Computed values

In₇As₅Sb₂ [C2/m, no. 12], Sn dopant on a Sb site, substitution level 1/4 by DFT-HSE06 -> substitutional energy 0.25 eV
TiIrGe [P6̄2c, no. 190], Ga dopant on a Ge site, substitution level 1/12 by MACE-MPA-0 (machine-learned potential) -> substitutional energy -0.20 eV
Cu₃SbSe₄ [I4̄2m, no. 121], Na dopant on a Sb site, substitution level 1/4 by DFT-r2SCAN -> substitutional energy -0.30 eV
ZrSnS₂Se₂ [P3̄m1, no. 164], Hf dopant on a Sn site, substitution level 1/4 by DFT (LDA) -> substitutional energy -2.87 eV
PdIn [Pm-3m], Lu substituting for In, 1 in 16 by PET-OMat-S (machine-learned potential) -> substitutional energy -1.48 eV
Au₅BiS₄ [P1̄, no. 2], P dopant on a S site (2-fold site), substitution level 1/12 by DFT-r2SCAN -> substitutional energy 0.70 eV
ZrNiSi₂ [Cmcm, no. 63], Al dopant on a Ni site, substitution level 1/8 by DFT-r2SCAN -> substitutional energy 3.36 eV
HfNi₂Si₂ [I4/mmm, no. 139], Ca dopant on a Hf site, substitution level 1/5 by r2SCAN+SOC -> substitutional energy 0.86 eV
La₄Cu₂O [I4/mmm, no. 139], F dopant on an O site, substitution level 1/5 by DFT-HSE06 -> substitutional energy 0.48 eV
Hg₃Zn₃SeTe₅ [Pm, no. 6], Ga dopant on a Hg site (site 3 of 3), substitution level 1/6 by N12 (remark: doubtful: it includes the strain energy of another functional's geometry) -> substitutional energy 0.22 eV
Mg₃PtAl₃Ge₂ [P6̄2m, no. 189], Sb dopant on a Ge site, substitution level 1/6 by DFT-PBEsol -> substitutional energy 0.21 eV
ScIn2S4 [Imma], Sn substituting for In (4-fold site), 1 in 8 by DFT-PBEsol -> substitutional energy 0.31 eV
Hf₃S₃Se₂Te [P3m1, no. 156], Cl dopant on a Te site, substitution level 1/4 by vdW-DF-cx (remark: doubtful: it includes the strain energy of another functional's geometry) -> substitutional energy -1.68 eV
3R-CuAlO₂, Ag dopant on an Al site, substitution level 1/16 by DFT-HSE06 -> substitutional energy 9.71 eV
ZrPd6In [P4/mmm], Nb substituting for Zr, 1 in 4 by MACE-MPA-0 (machine-learned potential) -> substitutional energy 1.46 eV
Ti₄Rh₃Co [P4/mmm, no. 123], Zr dopant on a Ti site (13-fold site), substitution level 1/16 by r2SCAN+rVV10 (remark: doubtful: it includes the strain energy of another functional's geometry) -> substitutional energy 0.45 eV
Mg₃Sc₂Ru [P4/mmm, no. 123], Cd dopant on a Mg site (next to 12 Mg), substitution level 1/27 by DFT-PBEsol -> substitutional energy -0.28 eV
IrSn₂ [Fm3̄m, no. 225], In dopant on a Sn site, substitution level 1/16 by PET-OMAD-S (machine-learned potential) -> substitutional energy 0.20 eV
TaSi₂ [P3₂12, no. 153], Ag dopant on a Ta site, substitution level 1/9 by SCAN (remark: doubtful: it includes the strain energy of another functional's geometry) -> substitutional energy 3.82 eV
MgLa₂Pt₃Zn₄ [C222, no. 21], Ag dopant on a Zn site (site 1 of 3), substitution level 1/12 by DFT-r2SCAN -> substitutional energy 0.58 eV
beta-CoSO₄, F dopant on an O site (3-fold site), substitution level 1/32 by DFT-r2SCAN (remark: not the ground state) -> substitutional energy 1.54 eV
In₂Ga₂Al₃Sb₇ [Imm2, no. 44], B dopant on an Al site (site 1 of 2), substitution level 1/6 by DFT-r2SCAN -> substitutional energy 2.08 eV
Ti₂FePt [P4/mmm, no. 123], Ta dopant on a Ti site, substitution level 1/16 by DFT-HSE06 (remark: doubtful: it includes the strain energy of another functional's geometry) -> substitutional energy 0.59 eV
CuMnBr6 [C2/m], Bi substituting for Cu, 1 in 4 by rVV10 -> substitutional energy -1.55 eV
Mg₂LaNbN₄ [Pmn2₁, no. 31], Ce dopant on a La site, substitution level 1/4 by DFT-PBEsol -> substitutional energy 0.49 eV
SnGeSi4 [I-4m2], Sb substituting for Sn, 1 in 5 by DFT-r2SCAN (remark: doubtful) -> substitutional energy 0.60 eV
Ag2ZnSnS4 [I-42m], Au substituting for Ag, 1 in 8 by rMS-RPBEl (remark: doubtful: it includes the strain energy of another functional's geometry) -> substitutional energy 0.52 eV
MgCd₅Se₂Te₄ [P3m1, no. 156], Br dopant on a Te site (site 3 of 4), substitution level 1/12 by DFT-r2SCAN -> substitutional energy 0.59 eV
GaAl2N2P [P1], Ge substituting for Al (site 3 of 4), 1 in 8 by DFT-PBEsol -> substitutional energy 2.90 eV
Cd₄Zn₄SSe₇ [Pm, no. 6], Hg dopant on a Cd site (site 4 of 4), substitution level 1/8 by r2SCAN+D4 -> substitutional energy 1.04 eV
Sc₄InGaN₆ [Pm, no. 6], C dopant on a N site (next to 1 In and 5 Sc), substitution level 1/12 by DFT (LDA) (remark: doubtful: it includes the strain energy of another functional's geometry) -> substitutional energy 4.46 eV
GeHfO₃ [R3m, no. 160], vanadium dopant on a Hf site, substitution level 1/9 by GAM (remark: doubtful: it includes the strain energy of another functional's geometry) -> substitutional energy 4.11 eV